Simulation summary

1. CuLaOSe (P4/nmm): DFT-PBEsol me* 0.55 m0
2. C2CsLuO6 (C2/c), uniaxial [100] strain of +2%, laterally clamped: r2SCAN+D4 me* 1.06 m0
3. Ga2SSe (P63mc), -1.5% biaxial strain parallel to (0001), zero out-of-plane strain: PBEsol+D3(BJ) (remark: doubtful) me* 0.47 m0
4. S2Se4Sn3 (P3m1): r2SCAN+D3(BJ) me* 0.37 m0